Calculated properties

* Al vacancy in the near-interface region of SiO2 on polar-face Al0.25Ga0.75N, depth 1.4 Å in Al0.25Ga0.75N, interface 2 = N-polar (000-1) Al0.25Ga0.75N meeting SiO2, 4 N nearest neighbours: hybrid DFT (HSE06) (remark: one site in one model; the defect moves or rebonds away from this site; includes a wider rearrangement of the stack; this method missed its lab check) thermodynamic transition level ε(0/-1) relative to the valence band maximum of amorphous SiO2 2.77 eV, EC − Et (0/-1, a-SiO2) 4.70 eV
* InGaZnO4:Ta (R3m) at a doping concentration of 4.9×10²⁰ cm⁻³ (4% of Ga replaced), periodically doped crystal with unmixed Ga and Zn layers, dopants neutral, r2SCAN cell kept as before doping: DFT (r2SCAN) (remark: not checked against measurements) mean lattice strain Δa/a on cell relaxation 0.282 %, lattice strain parallel to c on releasing the cell constraint 0.161 %, linear strain transverse to c on releasing the cell constraint 0.342 %, dopant-induced linear strain normalized to dopant density 5.75 Å3, calculated lattice-strain component of ΔEg upon doping -0.030 eV
* Mn in place of Si at the Σ = 5 (210) symmetric tilt grain boundary (tilt axis [001]) in fluorite NiSi2, solute on the Si site 0.2 Å away from the interface plane, boundary area of 1.30 nm² per solute atom: DFT (r2SCAN) (remark: not checked against measurements) energy of the segregated solute minus that of the solute on a substitutional site in bulk NiSi2 0.11 eV
* β-Ga2O3 (C2/m), Si on Ga's site next to interstitial O, charge +1, at a 4-fold site of Ga and a 3-fold site of O, Cs symmetry, atom: the defect's Si, with 4 O as neighbours: DFT (r2SCAN) highest local vibrational mode (LVM) frequency with only this atom allowed to move 686 cm-1, Einstein-oscillator wavenumber ν̃_E for one atom vibrating along its second-stiffest axis in an otherwise rigid lattice 677 cm-1, Einstein wavenumber along the softest principal axis (all other atoms fixed) 602 cm-1
* hydroxylated (-111) surface of monoclinic HfO2 with 2.3 terminal OH/nm² and 2.3 bridging OH/nm², those unreacted O-H bonds that were held in place (3 per cell) around the step O-H* + MoF6 → O-MoF5* + HF, 1.3 nm² supercell: finite-field PBEsol (remark: not checked against measurements; other bonds also changed, which the equation doesn't show; each bond is taken as a local mode) total stretching-mode intensity IIR before the reaction step (surface-normal field) 62 km/mol
* Ge(111) surface with each topmost Ge atom bonded to one H atom, etch step (*Ge)SiCl3 + HF(g) → *GeH + SiCl3F(g) (HF breaking the last Si-Ge back bond), 1.25 nm² supercell: r2SCAN+rVV10 transition-state shift in the cell's outward dipole moment, referenced to the surface before the step -0.18 e Å, TS Hirshfeld charge (reacting Ge atom) 0.01 e, TS Hirshfeld charge (reacting Si atom) 0.32 e, TS Hirshfeld charge (reacting F atom) -0.14 e, TS Hirshfeld charge (reacting H atom) 0.03 e, Δμ per cell along the outward normal (final minus initial surface, any gaseous product removed) 0.19 e Å
* a bilayer of SnSSe (S-Sn-Se from the bottom) on HfSe2 in AbC BaC stacking, sites lettered from the bottom, anions in capitals, strained to a common lattice: optB86b-vdW (remark: not checked against measurements) electrostatic potential difference (vacuum above minus vacuum below) 180.7 mV, interlayer shear mode frequency in the rigid-layer approximation 13.4 cm-1, ω_LBM (rigid layers) 28.3 cm-1
* Nb2N (diniobium nitride) (P-31m), Zn_{Nb} center, rich limits from the elemental reference phases or the onset of spontaneous vacancy formation, neglecting secondary compound phases: PBEsol on r2SCAN geometries (remark: not checked against measurements) Zn impurity formation energy in the Nb-rich limit, referenced to bulk Zn 2.37 eV, Zn impurity formation energy in the N-rich limit, referenced to bulk Zn 0.77 eV
* antipolar orthorhombic (Pbca) ZrO2 with Sc on 3.12% of the cation sites and H on 1.56% of the anion sites, stress-free, one quasi-random Zr31ScO63H cell: DFT (PBEsol) (remark: not checked against measurements) min(apc, bpc, cpc) 5.020 Å, bpc (apc ≤ bpc ≤ cpc) 5.072 Å, largest of the three pseudocubic cell lengths 5.243 Å
* vapor-phase ligand metathesis of MoO2Br2 with GeH4 giving MoH(O)2Br and GeH3Br: CCSD(T)//ωB97X-D3(BJ) (remark: not checked against measurements) enthalpy of reaction at 298 K 65.9 kJ/mol
* 4H-silicon carbide, nearest-neighbor Cl_{C}–Ti_{Si} pair, 4H polytype, charge 0, spin 1/2, on the quasi-cubic site of C and the quasi-cubic site of Si, about Cs symmetry, nucleus: Si with 4 C at 1.83 to 1.90 Å, 3.23 Å from the atom with the most spin, mean of 2 alike: PBEsol on HSE06 geometries (remark: the ground state is unsure) integrated spin magnetization in the atom's Voronoi volume 0.007 electrons
* amorphous Al2O3 on amorphous InGaZnO4, O atom (bonded to 2 Al at 1.76 to 1.82 Å and 1 Ga at 1.96 Å; 0.9 Å into the amorphous Al2O3 from the interface) in a stack: HSE06 ΔSCF (remark: atoms' shifts narrowly missed their lab check; one small model of the interface) O 1s chemical shift from the average binding energy in the bulk-like region of the amorphous Al2O3 -0.55 eV